Computed values

Q: What does DD-r2SCANH with spin-orbit coupling give for ScIn3S6 (R3, rhombohedral)?
A: The calculated band gap is 2.67 eV.

Q: What does r²SCAN give for Pd3Tl2P (Cmcm, orthorhombic)?
A: The mass density is 11.16 g cm⁻³, the decomposition energy ΔE_d (compound minus competing phases) is 11 meV per atom, the cohesive energy per atom is 3.65 eV atom⁻¹ and the DOS(E_F) is 0.43 per eV per atom.